When an O atom (bonded to 1 In and 2 Ga; 3.13 Å from the defect) at an O vacancy (charge 0; the missing O was bonded to 4 In; nearest metals In at 2.0 Å, In at 2.1 Å, In at 2.5 Å, In at 2.5 Å and Ga at 3.5 Å) in amorphous InGaZnO4 of low density (5.53 g/cm³) is calculated with LAK on r²SCAN geometries (remark: such values missed their lab check; a learned potential made the glass), the quadrupole coupling C_Q of ¹⁷O is 5.64 MHz.